{"formula": "(110) ZnF₂ surface", "case": "ligand transfer F* + GeCl4 → Cl* + GeFCl3, which hands Cl to a top Zn atom (originally bonded to 5 F), 1.65 nm² surface cell", "xc": "HSE06-D3(BJ)//r2SCAN+rVV10", "remark": "not checked against measurements", "reactant adsorption energy before reaction (negative means binding) [eV]": -0.79, "overall reaction energy, separated reactants to separated products [eV]": -0.02, "ΔE_rxn (separated reactants → adsorbed products, before desorption) [eV]": -0.52, "ΔE_des of the gaseous product [eV]": 0.50, "reaction energy with the surface in its lowest-energy configuration found, separated reactants to separated products [eV]": -0.13}